Relaxed structures from a DFT study of Fe on Si's site at the Si core of the basal 30° Shockley partial in SiC (P63mc)

They can include metastable forms and reference structures, such as a clean host or a free molecule. Learned potentials proposed many of the starting structures, and made any amorphous part.

The defect in the perfect supercell (C448FeSi447, net moment 4 μB), relaxed in r2SCAN:
896
Lattice="18.6574 -20.1532 -1.5388 18.6574 20.1532 1.5388 0 0 12.3107" pbc="T T T"
Si 17.77 -17.633 0.007
C 17.769 -15.738 0.003
Si 15.992 -15.115 0.003
Si 21.325 -15.114 0.001
C 15.992 -13.227 0.002
C 21.323 -13.226 0.001
Si 14.215 -12.596 0.001
Si 19.546 -12.595 0.002
Si 24.877 -12.595 0
C 14.215 -10.701 0
C 19.546 -10.701 0.001
C 24.876 -10.701 0.001
Si 10.662 -10.078 -0.001
Si 15.992 -10.078 0.001
Si 21.323 -10.077 0.001
Si 26.653 -10.078 0.001
C 10.662 -8.189 -0.001
C 15.992 -8.189 0
C 21.323 -8.189 0.001
C 26.653 -8.189 0.001
Si 7.108 -7.558 -0.003
Si 12.438 -7.558 -0.001
Si 17.769 -7.558 0
Si 23.099 -7.558 0.001
Si 28.429 -7.558 0.001
C 7.11 -5.664 -0.004
C 12.439 -5.663 -0.001
C 17.769 -5.663 0
C 23.099 -5.663 0.001
C 28.429 -5.664 0.002
Si 5.335 -5.038 -0.007
Si 10.662 -5.04 -0.002
Si 15.992 -5.04 0
Si 21.322 -5.039 0.001
Si 26.652 -5.04 0.001
Si 31.982 -5.041 0.002
C 10.664 -3.151 -0.003
C 15.993 -3.151 -0.001
C 21.323 -3.151 0
C 26.652 -3.151 0.002
C 31.98 -3.152 0.003
C 5.352 -3.149 -0.018
Si 3.578 -2.512 -0.022
Si 8.888 -2.519 -0.004
Si 14.216 -2.52 -0.001
Si 19.546 -2.52 0
Si 24.875 -2.52 0.001
Si 30.204 -2.52 0.003
C 3.563 -0.619 -0.002
C 8.887 -0.624 -0.003
C 14.216 -0.625 -0.001
C 19.546 -0.625 0
C 24.876 -0.625 0.001
C 30.206 -0.625 0.003
C 35.543 -0.632 0.01
Si 0.006 -0.007 0.012
Si 15.993 -0.002 -0.001
Si 21.323 -0.001 0
Si 26.653 -0.001 0.002
Si 31.984 -0.001 0.004
Si 20.435 -17.63 1.54
C 15.104 -15.739 1.542
C 20.435 -15.736 1.54
Si 18.657 -15.114 1.542
C 13.327 -13.227 1.54
C 18.657 -13.226 1.541
C 23.989 -13.225 1.54
Si 16.88 -12.595 1.541
Si 22.212 -12.595 1.54
C 11.55 -10.701 1.538
C 16.88 -10.701 1.54
C 22.211 -10.7 1.54
Si 13.327 -10.078 1.539
Si 18.657 -10.077 1.54
Si 23.988 -10.077 1.54
C 7.996 -8.189 1.537
C 13.327 -8.189 1.538
C 18.657 -8.189 1.539
C 23.988 -8.189 1.54
C 29.318 -8.19 1.54
Si 9.773 -7.558 1.537
Si 15.104 -7.558 1.539
Si 20.434 -7.558 1.54
Si 25.764 -7.558 1.54
C 9.774 -5.663 1.537
C 15.104 -5.663 1.538
C 20.434 -5.663 1.539
C 25.764 -5.663 1.54
C 31.094 -5.664 1.541
Si 7.997 -5.039 1.535
Si 13.327 -5.04 1.538
Si 18.657 -5.04 1.539
Si 23.987 -5.039 1.54
Si 29.317 -5.04 1.541
C 7.999 -3.15 1.535
C 13.328 -3.151 1.538
C 18.658 -3.151 1.539
C 23.987 -3.151 1.54
C 29.316 -3.151 1.541
Si 6.223 -2.518 1.53
Si 11.551 -2.52 1.537
Si 16.881 -2.52 1.538
Si 22.211 -2.52 1.539
Si 27.54 -2.52 1.541
Si 32.864 -2.521 1.543
C 6.223 -0.623 1.536
C 11.551 -0.625 1.537
C 16.881 -0.625 1.538
C 22.211 -0.625 1.539
C 27.541 -0.625 1.54
C 32.871 -0.625 1.543
Si 2.679 0.013 1.541
Si 7.999 0 1.537
Si 13.328 -0.002 1.538
Si 18.658 -0.002 1.539
Si 23.988 -0.001 1.54
Si 29.318 -0.001 1.541
Si 34.65 -0.001 1.547
C 2.678 1.903 1.54
C 7.999 1.889 1.538
C 13.328 1.887 1.538
C 18.658 1.887 1.539
C 23.988 1.887 1.539
C 29.318 1.888 1.541
C 34.65 1.888 1.543
Si 4.45 2.527 1.539
Si 9.775 2.519 1.538
Si 15.104 2.518 1.538
Si 20.435 2.518 1.539
Si 25.765 2.518 1.54
Si 31.095 2.519 1.542
C 4.447 4.42 1.539
C 9.774 4.414 1.538
C 15.104 4.412 1.538
C 20.435 4.412 1.538
C 25.765 4.413 1.54
C 31.096 4.413 1.541
Si 7.998 5.038 1.539
Si 13.327 5.036 1.539
Si 18.658 5.036 1.538
Si 23.988 5.037 1.539
Si 29.319 5.037 1.54
C 7.997 6.927 1.539
C 13.326 6.924 1.539
C 18.658 6.924 1.538
C 23.988 6.925 1.538
C 29.319 6.926 1.539
Si 11.55 7.556 1.539
Si 16.88 7.554 1.538
Si 22.211 7.555 1.538
Si 27.542 7.557 1.539
C 16.88 9.448 1.538
C 11.549 9.451 1.539
C 22.211 9.45 1.537
C 27.542 9.452 1.538
Si 13.325 10.073 1.539
Si 18.657 10.07 1.537
Si 23.988 10.074 1.536
C 13.325 11.962 1.539
C 18.656 11.958 1.536
C 23.989 11.962 1.535
Si 15.102 12.591 1.539
Si 20.436 12.586 1.533
C 15.101 14.486 1.539
C 20.435 14.477 1.527
Si 18.653 15.079 1.531
C 18.631 16.936 1.488
Si 18.654 -20.142 1.554
C 18.653 -18.251 1.552
C 0.909 -0.55 1.574
Si 16.875 17.627 1.558
C 21.402 16.986 3.034
Si 17.766 -17.627 3.087
C 17.767 -15.734 3.083
Si 15.991 -15.114 3.081
Si 21.323 -15.114 3.079
C 15.991 -13.226 3.08
C 21.323 -13.226 3.079
Si 14.215 -12.595 3.079
Si 19.546 -12.595 3.079
Si 24.877 -12.595 3.079
C 14.215 -10.701 3.078
C 19.546 -10.701 3.079
C 24.877 -10.7 3.079
Si 10.661 -10.078 3.077
Si 15.992 -10.078 3.078
Si 21.323 -10.077 3.079
Si 26.653 -10.077 3.079
C 10.661 -8.189 3.076
C 15.992 -8.189 3.078
C 21.323 -8.189 3.078
C 26.653 -8.189 3.079
Si 7.107 -7.558 3.075
Si 12.438 -7.558 3.077
Si 17.769 -7.558 3.078
Si 23.099 -7.558 3.079
Si 28.429 -7.558 3.079
C 7.107 -5.662 3.074
C 12.439 -5.663 3.077
C 17.769 -5.663 3.078
C 23.099 -5.663 3.079
C 28.429 -5.663 3.079
Si 5.329 -5.038 3.071
Si 10.662 -5.039 3.076
Si 15.992 -5.04 3.077
Si 21.323 -5.039 3.078
Si 26.652 -5.04 3.079
Si 31.981 -5.04 3.08
C 10.663 -3.151 3.075
C 15.993 -3.151 3.077
C 21.323 -3.151 3.078
C 26.652 -3.151 3.079
C 31.977 -3.151 3.083
C 5.333 -3.149 3.07
Si 3.552 -2.505 3.066
Si 8.886 -2.519 3.074
Si 14.216 -2.52 3.077
Si 19.546 -2.52 3.078
Si 24.875 -2.52 3.079
Si 30.203 -2.52 3.081
C 3.561 -0.616 3.079
C 8.887 -0.624 3.076
C 14.216 -0.625 3.077
C 19.546 -0.625 3.078
C 24.876 -0.625 3.079
C 30.205 -0.625 3.081
C 35.532 -0.62 3.088
Si 5.337 0.003 3.076
Si 10.663 -0.001 3.076
Si 15.993 -0.002 3.077
Si 21.323 -0.001 3.078
Si 26.653 -0.001 3.079
Si 31.982 -0.001 3.082
C 5.335 1.892 3.078
C 10.663 1.888 3.077
C 15.993 1.887 3.077
C 21.323 1.887 3.078
C 26.653 1.888 3.079
C 31.983 1.888 3.081
Si 7.111 2.521 3.077
Si 12.44 2.518 3.077
Si 17.77 2.518 3.077
Si 23.1 2.518 3.078
Si 28.43 2.519 3.08
Si 33.761 2.519 3.082
C 7.11 4.415 3.078
C 12.439 4.413 3.078
C 17.769 4.412 3.077
C 23.1 4.413 3.078
C 28.43 4.413 3.079
Si 5.333 5.04 3.078
Si 10.662 5.037 3.078
Si 15.992 5.036 3.077
Si 21.323 5.036 3.077
Si 26.654 5.037 3.078
Si 31.984 5.037 3.08
C 10.662 6.926 3.078
C 15.992 6.924 3.077
C 21.323 6.925 3.077
C 26.654 6.926 3.078
Si 8.885 7.557 3.078
Si 14.215 7.555 3.078
Si 19.546 7.555 3.077
Si 24.877 7.556 3.077
Si 30.207 7.557 3.078
C 14.214 9.449 3.078
C 19.546 9.449 3.076
C 8.884 9.452 3.078
C 24.877 9.451 3.076
Si 10.661 10.075 3.078
Si 15.99 10.071 3.077
Si 21.323 10.073 3.076
Si 26.654 10.075 3.076
C 15.989 11.959 3.078
C 21.323 11.962 3.074
Si 12.437 12.594 3.079
Si 17.765 12.586 3.076
Si 23.101 12.592 3.073
C 17.761 14.478 3.073
C 23.103 14.485 3.07
Si 15.987 15.11 3.079
Si 21.319 15.11 3.06
C 15.98 16.999 3.087
Fe 19.546 17.633 3.078
Si 18.655 -20.151 4.624
C 18.657 -18.263 4.623
Si 20.434 -17.632 4.619
C 15.103 -15.739 4.621
C 20.434 -15.738 4.618
Si 18.657 -15.113 4.62
C 13.326 -13.227 4.618
C 18.658 -13.225 4.619
C 23.989 -13.226 4.617
Si 16.88 -12.595 4.618
Si 22.212 -12.595 4.618
C 11.55 -10.701 4.616
C 16.881 -10.701 4.617
C 22.211 -10.701 4.618
Si 13.327 -10.078 4.617
Si 18.657 -10.077 4.618
Si 23.988 -10.077 4.617
C 7.996 -8.189 4.614
C 13.327 -8.189 4.616
C 18.657 -8.189 4.617
C 23.988 -8.188 4.617
C 29.318 -8.189 4.618
Si 9.773 -7.558 4.615
Si 15.104 -7.558 4.617
Si 20.434 -7.558 4.617
Si 25.764 -7.558 4.617
C 9.773 -5.663 4.614
C 15.104 -5.663 4.616
C 20.434 -5.663 4.617
C 25.764 -5.663 4.618
C 31.093 -5.664 4.619
Si 7.996 -5.039 4.613
Si 13.327 -5.04 4.615
Si 18.657 -5.039 4.617
Si 23.987 -5.039 4.617
Si 29.317 -5.04 4.619
C 7.997 -3.15 4.612
C 13.328 -3.151 4.615
C 18.658 -3.151 4.616
C 23.987 -3.151 4.618
C 29.316 -3.151 4.62
Si 6.22 -2.517 4.612
Si 11.551 -2.52 4.614
Si 16.881 -2.52 4.616
Si 22.211 -2.52 4.617
Si 27.54 -2.52 4.619
Si 32.859 -2.519 4.626
C 0.887 -0.617 4.626
C 6.223 -0.623 4.615
C 11.551 -0.625 4.615
C 16.881 -0.625 4.616
C 22.211 -0.625 4.617
C 27.541 -0.625 4.619
C 32.868 -0.624 4.622
Si 2.666 0.004 4.617
Si 7.999 0 4.615
Si 13.328 -0.002 4.615
Si 18.658 -0.002 4.616
Si 23.988 -0.001 4.617
Si 29.317 -0.001 4.62
Si 34.645 0.002 4.624
C 2.666 1.891 4.618
C 7.998 1.888 4.616
C 13.328 1.887 4.616
C 18.658 1.887 4.616
C 23.988 1.887 4.617
C 29.318 1.888 4.619
C 34.647 1.891 4.623
Si 4.444 2.521 4.616
Si 9.775 2.519 4.616
Si 15.104 2.518 4.616
Si 20.435 2.518 4.617
Si 25.765 2.519 4.618
Si 31.095 2.519 4.62
C 4.443 4.416 4.617
C 9.774 4.414 4.616
C 15.104 4.412 4.616
C 20.435 4.412 4.616
C 25.765 4.413 4.617
C 31.096 4.414 4.619
Si 7.997 5.038 4.617
Si 13.327 5.036 4.616
Si 18.658 5.036 4.616
Si 23.988 5.037 4.617
Si 29.319 5.037 4.618
C 7.997 6.927 4.617
C 13.327 6.925 4.617
C 18.657 6.924 4.616
C 23.988 6.925 4.616
C 29.319 6.926 4.617
Si 11.55 7.556 4.617
Si 16.88 7.555 4.616
Si 22.211 7.556 4.615
Si 27.542 7.557 4.616
C 16.88 9.45 4.616
C 11.549 9.451 4.617
C 22.211 9.451 4.615
C 27.542 9.452 4.615
Si 13.326 10.074 4.617
Si 18.657 10.073 4.615
Si 23.988 10.075 4.615
C 13.325 11.963 4.617
C 18.656 11.961 4.615
C 23.988 11.963 4.614
Si 15.102 12.593 4.617
Si 20.432 12.597 4.611
C 15.1 14.488 4.618
C 20.428 14.495 4.605
Si 18.645 15.111 4.607
Si 16.854 17.639 4.631
C 18.584 16.985 4.669
Si 5.329 -5.038 6.149
C 5.329 -3.149 6.148
Si 3.551 -2.518 6.145
C 23.096 14.492 6.148
Si 21.318 15.118 6.144
C 21.316 17.008 6.141
Si 17.769 -17.634 6.162
C 17.769 -15.739 6.159
Si 15.992 -15.116 6.159
Si 21.323 -15.115 6.157
C 15.992 -13.227 6.157
C 21.323 -13.226 6.157
Si 14.215 -12.596 6.157
Si 19.546 -12.595 6.157
Si 24.877 -12.596 6.156
C 14.215 -10.701 6.156
C 19.546 -10.701 6.157
C 24.876 -10.701 6.156
Si 10.662 -10.078 6.155
Si 15.992 -10.078 6.156
Si 21.323 -10.077 6.156
Si 26.653 -10.078 6.156
C 10.661 -8.189 6.154
C 15.992 -8.189 6.155
C 21.323 -8.189 6.156
C 26.653 -8.189 6.156
Si 7.107 -7.557 6.152
Si 12.438 -7.558 6.155
Si 17.769 -7.558 6.156
Si 23.099 -7.558 6.156
Si 28.429 -7.558 6.157
C 7.106 -5.662 6.151
C 12.439 -5.663 6.154
C 17.769 -5.663 6.155
C 23.099 -5.663 6.156
C 28.429 -5.664 6.157
Si 10.662 -5.039 6.153
Si 15.992 -5.04 6.155
Si 21.323 -5.039 6.156
Si 26.652 -5.039 6.157
Si 31.981 -5.04 6.159
C 10.663 -3.151 6.152
C 15.993 -3.151 6.155
C 21.323 -3.151 6.156
C 26.652 -3.151 6.157
C 31.975 -3.151 6.164
Si 8.886 -2.519 6.151
Si 14.216 -2.52 6.154
Si 19.546 -2.52 6.155
Si 24.875 -2.52 6.157
Si 30.202 -2.52 6.161
C 3.554 -0.623 6.154
C 8.887 -0.625 6.153
C 14.216 -0.625 6.154
C 19.546 -0.625 6.155
C 24.876 -0.625 6.156
C 30.205 -0.625 6.159
C 35.536 -0.624 6.161
Si 5.332 0 6.153
Si 10.663 -0.001 6.154
Si 15.993 -0.002 6.155
Si 21.323 -0.001 6.156
Si 26.653 -0.001 6.157
Si 31.982 -0.001 6.16
C 5.332 1.889 6.155
C 10.663 1.887 6.155
C 15.993 1.887 6.155
C 21.323 1.887 6.155
C 26.653 1.888 6.157
C 31.983 1.888 6.16
Si 7.109 2.519 6.155
Si 12.44 2.518 6.155
Si 17.77 2.518 6.155
Si 23.1 2.518 6.156
Si 28.43 2.519 6.158
Si 33.76 2.52 6.161
C 7.109 4.414 6.155
C 12.439 4.413 6.155
C 17.769 4.412 6.155
C 23.1 4.413 6.155
C 28.43 4.413 6.157
Si 5.332 5.038 6.156
Si 10.662 5.037 6.155
Si 15.992 5.036 6.155
Si 21.323 5.036 6.155
Si 26.654 5.037 6.156
Si 31.984 5.038 6.158
C 10.662 6.926 6.155
C 15.992 6.925 6.155
C 21.323 6.925 6.154
C 26.654 6.926 6.155
Si 8.885 7.557 6.156
Si 14.215 7.556 6.155
Si 19.546 7.555 6.154
Si 24.877 7.557 6.154
Si 30.207 7.557 6.156
C 14.214 9.45 6.155
C 19.546 9.45 6.154
C 8.884 9.452 6.156
C 24.877 9.451 6.154
Si 10.661 10.075 6.156
Si 15.991 10.073 6.155
Si 21.322 10.076 6.152
Si 26.653 10.076 6.154
C 15.99 11.961 6.155
C 21.321 11.965 6.15
Si 12.437 12.594 6.157
Si 17.766 12.591 6.155
Si 23.098 12.597 6.151
C 17.763 14.483 6.156
Si 15.986 15.114 6.158
C 15.969 17.003 6.17
Si 19.538 17.646 6.15
C 18.659 -18.268 7.7
Si 20.436 -17.634 7.697
C 15.104 -15.741 7.698
C 20.435 -15.739 7.696
Si 18.658 -15.116 7.697
C 13.327 -13.228 7.696
C 18.658 -13.227 7.696
C 23.989 -13.226 7.695
Si 16.881 -12.596 7.696
Si 22.212 -12.595 7.695
C 11.55 -10.702 7.694
C 16.881 -10.701 7.695
C 22.211 -10.701 7.695
Si 13.327 -10.078 7.694
Si 18.658 -10.077 7.695
Si 23.988 -10.077 7.695
C 7.996 -8.189 7.691
C 13.327 -8.189 7.694
C 18.657 -8.189 7.695
C 23.988 -8.189 7.695
C 29.317 -8.19 7.695
Si 9.773 -7.558 7.692
Si 15.104 -7.558 7.694
Si 20.434 -7.558 7.695
Si 25.764 -7.558 7.695
C 9.773 -5.663 7.692
C 15.104 -5.663 7.694
C 20.434 -5.663 7.695
C 25.764 -5.663 7.696
C 31.093 -5.664 7.697
Si 7.996 -5.039 7.69
Si 13.328 -5.04 7.693
Si 18.657 -5.04 7.694
Si 23.987 -5.039 7.695
Si 29.316 -5.04 7.697
C 7.998 -3.15 7.689
C 13.328 -3.151 7.692
C 18.658 -3.151 7.694
C 23.987 -3.151 7.695
C 29.315 -3.151 7.699
Si 6.221 -2.519 7.687
Si 11.552 -2.52 7.691
Si 16.881 -2.52 7.694
Si 22.211 -2.52 7.695
Si 27.539 -2.52 7.697
Si 32.87 -2.52 7.699
C 0.889 -0.625 7.7
C 6.221 -0.624 7.691
C 11.552 -0.625 7.692
C 16.881 -0.625 7.694
C 22.211 -0.625 7.694
C 27.541 -0.625 7.697
C 32.872 -0.625 7.699
Si 2.667 0 7.694
Si 7.998 0 7.692
Si 13.328 -0.002 7.693
Si 18.658 -0.002 7.694
Si 23.988 -0.001 7.695
Si 29.317 -0.001 7.698
Si 34.649 -0.001 7.7
C 2.666 1.889 7.695
C 7.998 1.888 7.693
C 13.328 1.887 7.693
C 18.658 1.887 7.694
C 23.988 1.887 7.695
C 29.318 1.888 7.697
C 34.649 1.887 7.7
Si 4.443 2.52 7.694
Si 9.774 2.519 7.693
Si 15.105 2.518 7.694
Si 20.435 2.518 7.694
Si 25.765 2.519 7.695
Si 31.095 2.519 7.698
C 4.443 4.414 7.694
C 9.774 4.413 7.694
C 15.104 4.412 7.694
C 20.435 4.412 7.694
C 25.765 4.413 7.695
C 31.095 4.413 7.697
Si 7.997 5.038 7.694
Si 13.327 5.036 7.694
Si 18.658 5.036 7.694
Si 23.988 5.037 7.694
Si 29.319 5.037 7.696
C 7.997 6.926 7.694
C 13.327 6.925 7.694
C 18.657 6.924 7.693
C 23.988 6.926 7.693
C 29.319 6.926 7.695
Si 11.55 7.556 7.694
Si 16.881 7.555 7.694
Si 22.211 7.556 7.693
Si 27.542 7.557 7.694
C 16.88 9.45 7.694
C 11.549 9.451 7.695
C 22.211 9.452 7.691
C 27.542 9.452 7.693
Si 13.326 10.074 7.694
Si 18.657 10.073 7.693
Si 23.988 10.076 7.691
C 13.325 11.963 7.695
C 18.657 11.962 7.692
C 23.987 11.965 7.69
Si 15.102 12.594 7.695
Si 20.433 12.596 7.689
C 15.1 14.488 7.697
C 20.433 14.492 7.686
Si 18.655 15.113 7.69
C 18.653 17.003 7.697
Si 16.874 17.634 7.698
Si 17.77 -17.636 9.238
C 17.77 -15.74 9.236
Si 15.992 -15.116 9.236
Si 21.324 -15.115 9.234
C 15.992 -13.227 9.235
C 21.323 -13.226 9.234
Si 14.215 -12.596 9.234
Si 19.546 -12.596 9.235
Si 24.877 -12.595 9.233
C 14.215 -10.702 9.233
C 19.546 -10.701 9.234
C 24.877 -10.701 9.233
Si 10.662 -10.078 9.232
Si 15.992 -10.078 9.234
Si 21.323 -10.077 9.234
Si 26.653 -10.078 9.233
C 10.662 -8.189 9.231
C 15.992 -8.189 9.233
C 21.323 -8.189 9.234
C 26.653 -8.189 9.234
Si 7.108 -7.558 9.23
Si 12.439 -7.558 9.232
Si 17.769 -7.558 9.233
Si 23.099 -7.558 9.234
Si 28.429 -7.558 9.234
C 7.109 -5.663 9.229
C 12.439 -5.664 9.232
C 17.769 -5.663 9.233
C 23.099 -5.663 9.234
C 28.428 -5.664 9.235
Si 5.332 -5.039 9.227
Si 10.663 -5.04 9.23
Si 15.992 -5.04 9.233
Si 21.322 -5.039 9.234
Si 26.652 -5.04 9.235
Si 31.982 -5.041 9.235
C 5.336 -3.15 9.225
C 10.665 -3.151 9.229
C 15.993 -3.151 9.232
C 21.323 -3.151 9.233
C 26.651 -3.151 9.235
C 31.983 -3.152 9.238
Si 3.559 -2.52 9.222
Si 8.889 -2.519 9.227
Si 14.216 -2.52 9.232
Si 19.546 -2.52 9.233
Si 24.875 -2.52 9.234
Si 30.205 -2.52 9.237
C 3.556 -0.625 9.231
C 8.887 -0.624 9.23
C 14.216 -0.625 9.232
C 19.546 -0.625 9.233
C 24.876 -0.625 9.234
C 30.207 -0.625 9.236
C 35.539 -0.627 9.24
Si 0.002 -0.004 9.241
Si 5.333 0 9.23
Si 10.664 -0.001 9.231
Si 15.993 -0.002 9.232
Si 21.323 -0.001 9.233
Si 26.652 -0.001 9.235
Si 31.984 -0.002 9.238
C 5.332 1.889 9.232
C 10.663 1.888 9.232
C 15.993 1.887 9.232
C 21.323 1.887 9.233
C 26.653 1.888 9.235
C 31.984 1.887 9.237
Si 7.109 2.519 9.232
Si 12.44 2.518 9.232
Si 17.77 2.518 9.233
Si 23.1 2.518 9.233
Si 28.43 2.519 9.235
Si 33.761 2.518 9.238
C 7.109 4.414 9.233
C 12.439 4.413 9.232
C 17.769 4.412 9.232
C 23.1 4.413 9.233
C 28.43 4.413 9.235
Si 5.332 5.038 9.233
Si 10.662 5.037 9.232
Si 15.992 5.036 9.232
Si 21.323 5.036 9.232
Si 26.653 5.037 9.234
Si 31.984 5.037 9.236
C 10.662 6.926 9.233
C 15.992 6.924 9.232
C 21.323 6.924 9.232
C 26.654 6.926 9.233
Si 8.885 7.557 9.233
Si 14.215 7.556 9.233
Si 19.546 7.555 9.232
Si 24.877 7.557 9.232
Si 30.207 7.557 9.234
C 19.547 9.449 9.231
C 8.884 9.452 9.233
C 14.215 9.45 9.233
C 24.877 9.452 9.23
Si 10.661 10.075 9.233
Si 15.992 10.073 9.233
Si 21.323 10.074 9.23
Si 26.653 10.075 9.231
C 15.991 11.962 9.233
C 21.323 11.964 9.228
Si 12.437 12.594 9.234
Si 17.768 12.592 9.231
Si 23.099 12.595 9.229
C 17.768 14.488 9.23
C 23.099 14.49 9.227
Si 15.991 15.112 9.235
Si 21.322 15.113 9.226
C 15.991 17.001 9.24
C 21.324 17.003 9.225
Si 19.548 17.635 9.232
C 18.66 -18.266 10.778
Si 20.438 -17.633 10.775
C 15.104 -15.74 10.775
C 20.435 -15.738 10.773
Si 18.658 -15.115 10.775
C 13.327 -13.227 10.773
C 18.658 -13.227 10.774
C 23.989 -13.225 10.772
Si 16.881 -12.596 10.774
Si 22.212 -12.595 10.773
C 11.55 -10.702 10.771
C 16.881 -10.701 10.773
C 22.211 -10.701 10.773
Si 13.327 -10.078 10.772
Si 18.658 -10.077 10.773
Si 23.988 -10.077 10.772
C 7.997 -8.189 10.769
C 13.327 -8.189 10.771
C 18.657 -8.189 10.772
C 23.988 -8.189 10.773
C 29.318 -8.19 10.773
Si 9.774 -7.558 10.77
Si 15.104 -7.558 10.772
Si 20.434 -7.558 10.773
Si 25.764 -7.558 10.773
C 9.775 -5.664 10.769
C 15.104 -5.663 10.771
C 20.434 -5.663 10.772
C 25.764 -5.663 10.773
C 31.093 -5.665 10.773
Si 7.999 -5.039 10.767
Si 13.327 -5.04 10.771
Si 18.657 -5.04 10.772
Si 23.987 -5.039 10.773
Si 29.317 -5.04 10.774
C 8.005 -3.151 10.764
C 13.328 -3.151 10.77
C 18.658 -3.151 10.772
C 23.987 -3.151 10.773
C 29.316 -3.151 10.774
Si 6.231 -2.518 10.76
Si 11.552 -2.52 10.769
Si 16.881 -2.52 10.771
Si 22.211 -2.52 10.772
Si 27.54 -2.52 10.774
Si 32.87 -2.521 10.778
C 0.893 -0.631 10.781
C 6.224 -0.623 10.767
C 11.551 -0.625 10.77
C 16.881 -0.625 10.771
C 22.211 -0.625 10.772
C 27.541 -0.625 10.774
C 32.874 -0.626 10.777
Si 2.67 0 10.774
Si 8 0 10.768
Si 13.328 -0.002 10.771
Si 18.658 -0.002 10.772
Si 23.988 -0.001 10.773
Si 29.318 -0.001 10.775
Si 34.653 -0.005 10.78
C 2.667 1.888 10.773
C 7.999 1.889 10.77
C 13.328 1.887 10.771
C 18.658 1.887 10.772
C 23.988 1.887 10.773
C 29.318 1.887 10.774
C 34.651 1.885 10.778
Si 4.445 2.52 10.772
Si 9.775 2.519 10.771
Si 15.104 2.518 10.771
Si 20.435 2.518 10.772
Si 25.765 2.519 10.773
Si 31.095 2.518 10.775
C 4.443 4.415 10.772
C 9.774 4.414 10.771
C 15.104 4.412 10.771
C 20.435 4.412 10.771
C 25.765 4.413 10.773
C 31.096 4.413 10.774
Si 7.998 5.038 10.771
Si 13.327 5.036 10.771
Si 18.658 5.036 10.771
Si 23.988 5.037 10.772
Si 29.319 5.037 10.773
C 7.997 6.927 10.772
C 13.327 6.925 10.771
C 18.658 6.924 10.771
C 23.988 6.925 10.771
C 29.319 6.926 10.772
Si 11.55 7.556 10.772
Si 16.88 7.554 10.771
Si 22.212 7.555 10.77
Si 27.542 7.557 10.771
C 16.88 9.449 10.771
C 22.212 9.45 10.769
C 11.549 9.451 10.772
C 27.542 9.452 10.77
Si 13.326 10.074 10.772
Si 18.658 10.071 10.769
Si 23.988 10.075 10.769
C 13.325 11.962 10.772
C 18.658 11.958 10.767
C 23.988 11.964 10.768
Si 15.102 12.592 10.772
Si 20.434 12.592 10.768
C 15.101 14.487 10.773
C 20.434 14.487 10.765
Si 18.657 15.107 10.77
C 18.658 16.998 10.772
Si 16.882 17.632 10.778
Si 5.337 0.003 12.307
Si 10.663 -0.001 12.309
C 5.336 1.892 12.31
C 10.663 1.888 12.31
C 15.993 1.887 12.31
C 21.323 1.887 12.311
C 26.653 1.888 12.312
C 31.984 1.887 12.314
Si 7.111 2.521 12.309
Si 12.44 2.518 12.31
Si 17.77 2.518 12.31
Si 23.1 2.518 12.311
Si 28.43 2.519 12.313
Si 33.761 2.518 12.315
C 7.11 4.415 12.31
C 12.439 4.413 12.31
C 17.769 4.412 12.31
C 23.1 4.413 12.311
C 28.43 4.413 12.312
Si 5.333 5.04 12.31
Si 10.662 5.037 12.31
Si 15.992 5.035 12.31
Si 21.323 5.036 12.31
Si 26.654 5.037 12.311
Si 31.984 5.037 12.313
C 10.662 6.926 12.311
C 15.992 6.924 12.31
C 21.323 6.924 12.309
C 26.654 6.926 12.31
Si 8.885 7.557 12.311
Si 14.214 7.555 12.31
Si 19.546 7.554 12.309
Si 24.877 7.556 12.31
Si 30.207 7.557 12.311
C 14.213 9.449 12.311
C 19.546 9.448 12.309
C 8.884 9.452 12.311
C 24.877 9.451 12.308
Si 10.661 10.075 12.311
Si 15.99 10.07 12.31
Si 21.323 10.072 12.307
Si 26.654 10.075 12.309
C 15.988 11.957 12.31
C 21.324 11.959 12.305
Si 12.437 12.594 12.311
Si 17.766 12.581 12.305
Si 23.101 12.593 12.307
C 17.762 14.469 12.299
C 23.102 14.489 12.305
Si 15.991 15.107 12.312
Si 21.325 15.11 12.303
C 15.992 16.997 12.315
C 21.335 16.999 12.3
Si 19.563 17.628 12.313
